Computed values

bixbyite In<sub>2</sub>O<sub>3</sub> [Ia-3], substitutional Tc on the In site (Tc<sub>In</sub>), net charge +1, electron spin 3/2, host In site with 6 bonds to O averaging 2.18 Å, symmetry close to S<sub>6</sub> by HSE06 hybrid DFT -> total indium spin population 0.07 electrons, total oxygen spin population 0.45 electrons, total technetium spin population 2.48 electrons